First-principles data

According to WC, Ca3PClBr2 in P4/mmm has a shear modulus (Hill average) of 26.53 GPa, a Young's modulus (Hill average) of 65.47 GPa, an elastic constant C11 of 99.30 GPa, an elastic constant C12 of 14.02 GPa, an elastic constant C13 of 12.16 GPa and an elastic constant C33 of 93.95 GPa. According to DFT-r2SCAN, Ag3LaGa2O6 in C2/m has a shear modulus (Hill average) of 37.85 GPa, a Young's modulus (Hill average) of 103.2 GPa, a Poisson's ratio (Hill average) of 0.363, a longitudinal speed of sound in a polycrystal of 5.050 km/s, a transverse speed of sound in a polycrystal of 2.339 km/s and an elastic Debye temperature of 325.8 K. At the MACE-MPA-0 (machine-learned potential) level, V2MoCr in Fm-3m shows a shear modulus (Hill average) of 67.72 GPa, a Young's modulus (Hill average) of 186.1 GPa, an elastic constant C11 of 420.8 GPa, an elastic constant C12 of 159.2 GPa, an elastic constant C44 of 42.15 GPa and a Poisson's ratio (Hill average) of 0.374. At the EAM (force field) level, Co3NiCu2 in P-6m2 shows a shear modulus (Hill average) of 64.34 GPa, a Young's modulus (Hill average) of 168.5 GPa, an elastic constant C11 of 246.9 GPa, an elastic constant C12 of 124.7 GPa, an elastic constant C13 of 76.72 GPa and an elastic constant C33 of 277.7 GPa. At the MACE-MPA-0 (machine-learned potential) level, Be2Mg5ZnS8 in C2 shows a shear modulus (Hill average) of 25.51 GPa, a Young's modulus (Hill average) of 67.31 GPa, a highest zone-centre vibration of the computed cell of 469.0 cm⁻¹, an energy of mixing from BeZn3S4 and BeMg3S4 in the I-42m structure of 1.993 meV/atom, a Poisson's ratio (Hill average) of 0.320 and a longitudinal speed of sound in a polycrystal of 6.384 km/s. At the MACE-MPA-0 (machine-learned potential) level, thortveitite-type cadmium pyrovanadate shows a shear modulus (Hill average) of 26.69 GPa, a Young's modulus (Hill average) of 72.16 GPa, a Poisson's ratio (Hill average) of 0.351, a longitudinal speed of sound in a polycrystal of 5.132 km/s, a transverse speed of sound in a polycrystal of 2.456 km/s and an elastic Debye temperature of 333.7 K. According to PET-OMat-S (machine-learned potential), PdNi3 in R-3m has a shear modulus (Hill average) of 80.00 GPa, a Young's modulus (Hill average) of 210.4 GPa, an elastic constant C11 of 315.0 GPa, an elastic constant C12 of 140.3 GPa, an elastic constant C13 of 115.3 GPa and an elastic constant C33 of 337.4 GPa. According to SevenNet-0 (machine-learned potential), LaYSc2O8 in Cm has a shear modulus (Hill average) of 38.80 GPa, a Young's modulus (Hill average) of 105.2 GPa, a highest zone-centre vibration of the computed cell of 733.5 cm⁻¹, an energy of mixing from YScO4 and LaScO4 in the Cm structure of 2.818 meV/atom, a Poisson's ratio (Hill average) of 0.356 and a longitudinal speed of sound in a polycrystal of 5.961 km/s.